DFT results

When TaZr5C6 (C2/m, monoclinic) is calculated with r²SCAN, the Drude plasma frequency calculated with r2SCAN is 4.46 eV, the r2SCAN resistivity of a square wire of width 8 nm at 300 K is 41.8 micro-ohm cm, the r2SCAN electron-phonon resistivity at 77 K in the Ziman approximation is 1.33 micro-ohm cm, the electron momentum relaxation time at 300 K (Drude model) is 14.0 fs, the temperature coefficient of the phonon-limited resistivity at 300 K in r2SCAN is 0.491 % per K and the resistivity anisotropy ρ_max/ρ_min (r2SCAN) is 1.07.